formula & symmetry & case & functional & remark & result \\
\hline
Lu2SnO & P4/nmm & +4.5% uniaxial strain along [110] & HSE06 & - & computed E_g 0.0 eV \\
Ta4Co7Ag & R-3m & -2% strain applied along the [1-100] axis & HSE06 & - & computed E_g 0.0 eV \\
VPdGa & P6_3/mmc & - & r2SCAN+rVV10 & not the ground state; doubtful & mean atomic volume 14 Å³/atom \\
Ta2Se3 & P2_1/m & ε = +1.5% along [100], all other strain components zero & OFR2 & - & DOS near E_F (about ±0.2 eV) 0.428 states/eV per atom \\
Ta4Mn3 & I4/mmm & - & r2SCAN & - & E_f -0.1 eV per atom \\
Mg3CdZn3O7 & R3m & - & SCAN & - & computed E_g 1.0 eV \\
Ba2Mg4GaSn3 & P-4m2 & +1.5% strain applied along the [001] axis & PBEsol & - & DOS near E_F (about ±0.2 eV) 0.361 states/eV per atom; strain energy 0.799 meV/atom; uniaxial stress σ (positive in tension) 0.808 GPa \\
FeCu2 & Fmmm & +1.5% biaxial strain in the (001) plane & PBEsol & not the ground state & largest Cu–ligand distance in the first coordination shell 2.547 Å; perpendicular strain ε_⊥ along the (001) normal -2.062 % \\